1. FeCaPN [#129]: vdW-DF-cx (remark: doubtful: it includes the strain energy of another functional's geometry) formation energy per atom -1.19 eV/atom
2. MnFe2Co [Pmm2]: HSE06 hybrid DFT (remark: doubtful: it includes the strain energy of another functional's geometry) formation energy per atom -0.03 eV/atom
3. tantalum niobium nitride TaNbN2 [#156]: DFT-LDA (remark: doubtful: it includes the strain energy of another functional's geometry) formation energy per atom -1.52 eV/atom
4. Sc2GeN [#194]: DFT (PBEsol) formation energy per atom -1.44 eV/atom
5. MgK2GeSe4 [#121]: MACE-MPA-0 (machine-learned potential) formation energy per atom -0.96 eV/atom
6. YNi2Zn [Pmma]: r²SCAN+rVV10 formation energy per atom -0.41 eV/atom
7. ScSbSe3 [P21/m], sheet, 1 layer: vdW-DF-cx (remark: doubtful: it includes the strain energy of another functional's geometry) formation energy per atom -0.93 eV/atom
8. V-Cr-Al compound V3Cr2Al2 [#166]: DFT (PBEsol) formation energy per atom -0.10 eV/atom
9. CoPd4Ni4 [I4/mmm]: PET-OMat-S (machine-learned potential) formation energy per atom 0.04 eV/atom
10. half-Heusler PdZrGe: r2SCAN meta-GGA formation energy per atom -0.86 eV/atom
11. Rh-In compound Rh5In6 [#71]: r2SCAN meta-GGA formation energy per atom -0.50 eV/atom
12. CdSiO3 [#148]: RPA@r²SCAN formation energy per atom -2.25 eV/atom; vs experiment: CdSiO3 (monoclinic, P21/c): formation enthalpy -2.465 eV/atom (298 K)